We ran r²SCAN+rVV10 on ZrSc$_{2}$Sb$_{3}$ (space group I4/mmm) and found that its formation energy is -1.00 eV/atom.
When FeRbS$_{2}$ (space group C2/c) is calculated with r²SCAN+rVV10, the formation energy is -1.05 eV/atom.
When CoFe$_{2}$ (space group I4/mmm) is calculated with r2SCAN, the formation energy is -0.17 eV/atom.
When MgCo3P2 (space group C2/m) is calculated with r2SCAN, the formation energy is -0.49 eV/atom.
When CuRb$_{2}$Cl$_{7}$ (space group I4/mmm) is calculated with r²SCAN+rVV10, the formation energy is -1.25 eV/atom.
We ran r2SCAN on Au$_{6}$PdCr (space group P4/mmm) and found that its formation energy is -0.08 eV/atom.
We ran r2SCAN on HoCu4Ag (space group F-43m) and found that its formation energy is -0.25 eV/atom.
We ran r2SCAN on Ag$_{2}$Pd$_{3}$Y$_{2}$ (space group C2/m) and found that its formation energy is -0.62 eV/atom.